Simulation summary

According to r²SCAN, W2PdPt8 in C2/m has an avg. Bader charge (W) of 1.26 e, an avg. Bader charge (Pd) of 0.10 e and an avg. Bader charge (Pt) of -0.33 e.